First-principles data

* Mg2Ti2Au2AgZn (P-4m2, no. 115): rVV10 density of states within about 0.2 eV of the Fermi energy 0.447 states/eV per atom
* TaNiAs (P-62m): PBEsol density of states within about 0.2 eV of the Fermi energy 0.538 states/eV per atom, Voigt–Reuss–Hill shear modulus 71.23 GPa, Hill-averaged Young's modulus 192.3 GPa, C11 313.2 GPa, C12 141.3 GPa, C13 189.7 GPa
* V2Co (I4/mcm, no. 140): optB88-vdW density of states within about 0.2 eV of the Fermi energy 1.160 states/eV per atom
* Zr2PtAl3 (Cmmm, no. 65): r2SCAN density of states within about 0.2 eV of the Fermi energy 0.551 states/eV per atom
* ZrPdAgSn (F-43m): r2SCAN density of states within about 0.2 eV of the Fermi energy 0.355 states/eV per atom, ⟨vF⟩ 6.565 10⁵ m/s
* NbMnIrNi (Pmmm, no. 47): r2SCAN density of states within about 0.2 eV of the Fermi energy 0.576 states/eV per atom, ⟨vF⟩ 3.892 10⁵ m/s, spin polarization P close to the Fermi level -72.37 %, largest atomic spin magnetic moment 3.280 Bohr magnetons
* MnCo3Ga4 (P4/mmm): PBEsol density of states within about 0.2 eV of the Fermi energy 0.435 states/eV per atom, spin polarization P close to the Fermi level 0.34 %, largest atomic spin magnetic moment 2.365 Bohr magnetons
* Mg3Pd2In (P4/mmm, no. 123): r2SCAN+SOC density of states within about 0.2 eV of the Fermi energy 0.331 states/eV per atom
* Ge4C (R3m): AM05 density of states within about 0.2 eV of the Fermi energy 0.123 states/eV per atom
* ZrRhAl5 (P4/mmm, no. 123): r2SCAN-L density of states within about 0.2 eV of the Fermi energy 0.319 states/eV per atom
* Y3Cd2Ag (P4/mmm, no. 123): LDA density of states within about 0.2 eV of the Fermi energy 1.037 states/eV per atom
* CaSc2Cu3 (P4/mmm, no. 123): HSE12s density of states within about 0.2 eV of the Fermi energy 0.678 states/eV per atom
* SrIr2In2 (I4/mmm, no. 139): r2SCAN density of states within about 0.2 eV of the Fermi energy 0.430 states/eV per atom, polarization-averaged intraband plasma energy 4.418 eV, in-plane Drude plasma frequency 4.125 eV, ωp ∥ c 4.953 eV, ρ × λ (directional average) 17.16 10⁻¹⁶ Ω m², ρλ figure of merit for basal-plane transport 19.51 10⁻¹⁶ Ω m²
* Ti2ZnN MAX phase, +1.2% uniaxial strain along [1-100]: HSE06 density of states within about 0.2 eV of the Fermi energy 0.328 states/eV per atom, E_strained − E_unstrained 1.819 meV per atom, uniaxial normal stress (compression negative) 3.709 GPa
* NbWGe (P-62m, no. 189): LDA (VWN) density of states within about 0.2 eV of the Fermi energy 0.410 states/eV per atom
* Ba2SrRuO6 (I4/m), -1.5% biaxial strain in the (001) plane: vdW-DF2 (remark: not the ground state) density of states within about 0.2 eV of the Fermi energy 0.476 states/eV per atom, spin polarization P close to the Fermi level 94.92 %, largest atomic spin magnetic moment 1.196 Bohr magnetons
* BaPdAgGa (R3m, no. 160): HSE12s density of states within about 0.2 eV of the Fermi energy 0.557 states/eV per atom, ⟨vF⟩ 5.803 10⁵ m/s, Voigt–Reuss–Hill shear modulus 17.37 GPa, Hill-averaged Young's modulus 46.46 GPa, C11 87.10 GPa, C12 46.92 GPa
* Mo2ZrS3Te3 (P3m1, no. 156): AM05+SOC density of states within about 0.2 eV of the Fermi energy 0.454 states/eV per atom
* ZrVP (P-62m, no. 189): PBEsol density of states within about 0.2 eV of the Fermi energy 0.791 states/eV per atom, spin polarization P close to the Fermi level -18.79 %, Voigt–Reuss–Hill shear modulus 111.3 GPa, Hill-averaged Young's modulus 277.1 GPa, C11 313.6 GPa, C12 115.7 GPa
* CaPd3B (P4mm, no. 99), +4.5% shear strain between [001] and [110]: rev-vdW-DF2 density of states within about 0.2 eV of the Fermi energy 0.377 states/eV per atom, E_strained − E_unstrained 0.970 meV per atom, shearing stress (τ) 0.448 GPa
* TiWN (P31m, no. 157): HSE06 density of states within about 0.2 eV of the Fermi energy 0.298 states/eV per atom
* SnTe (P3m1, no. 156): LAK density of states within about 0.2 eV of the Fermi energy 0.098 states/eV per atom
* TiNb2Ru2N5 (P3m1, no. 156): r2SCAN density of states within about 0.2 eV of the Fermi energy 0.583 states/eV per atom
* Ag (Fm-3m), +1.5% biaxial strain in the (110) plane: HSE06 density of states within about 0.2 eV of the Fermi energy 0.236 states/eV per atom, ⟨vF⟩ 16.14 10⁵ m/s
* Nb6ReAl (Pm-3): r2SCAN density of states within about 0.2 eV of the Fermi energy 0.624 states/eV per atom
* TaNb3Sn2 (Amm2, no. 38): SCAN+rVV10 density of states within about 0.2 eV of the Fermi energy 0.409 states/eV per atom
* PtRh3 (Pmm2), on the lattice of PtAu3: r2SCAN density of states within about 0.2 eV of the Fermi energy 2.372 states/eV per atom, ⟨vF⟩ 2.524 10⁵ m/s, polarization-averaged intraband plasma energy 6.207 eV, ρ × λ (directional average) 4.480 10⁻¹⁶ Ω m²
* CoNiIr4 (P4/mmm, no. 123): r2SCAN+rVV10 density of states within about 0.2 eV of the Fermi energy 1.077 states/eV per atom, spin polarization P close to the Fermi level -2.15 %, largest atomic spin magnetic moment 1.819 Bohr magnetons
* RuPtGa2 (P4/mmm, no. 123): vdW-DF3-opt1 density of states within about 0.2 eV of the Fermi energy 0.303 states/eV per atom, ⟨vF⟩ 5.440 10⁵ m/s
* TaRuZnNi (Pmmm, no. 47): WC density of states within about 0.2 eV of the Fermi energy 0.679 states/eV per atom, ⟨vF⟩ 3.050 10⁵ m/s
* NbSiAs (P4/nmm, no. 129), -2% biaxial strain in the (110) plane: PBEsol density of states within about 0.2 eV of the Fermi energy 0.190 states/eV per atom, polarization-averaged intraband plasma energy 2.387 eV, ρ × λ (directional average) 39.22 10⁻¹⁶ Ω m², E_strained − E_unstrained 17.32 meV per atom, half-trace of the in-plane stress tensor (compression negative) -9.164 GPa
* Ru3As2 (P-3m1): LDA density of states within about 0.2 eV of the Fermi energy 0.658 states/eV per atom